Compound; Space group; Theory; Remark; ΔE_mix vs. Pnma HfIrSn and Pnma ZrIrSn [meV/atom]
ordered Hf₀.₂₅Zr₀.₇₅IrSn; Pm; DFT (LDA); doubtful: it includes the strain energy of another functional's geometry; 0.402